## cubic ZnS (F-43m) with Ga on 6.25% of the Zn sites (1.6×10²¹ cm⁻³), periodic array of neutral dopants, at the undoped r2SCAN lattice, no spin-orbit coupling
TASK on r²SCAN geometries results
remark: not checked against measurements
theoretical first moment of the majority-spin Ga s-derived in-gap band, measured from the VBM: 2.85 eV
theoretical bottom of the majority-spin Ga s level in the gap above the valence band edge: 2.73 eV
theoretical top of the majority-spin Ga s level in the gap above the valence band edge: 2.89 eV
occupation of the Ga s level in the gap, majority spin: 100 %
percentage of the majority-spin Ga s in-gap level residing on the Ga atom: 41 %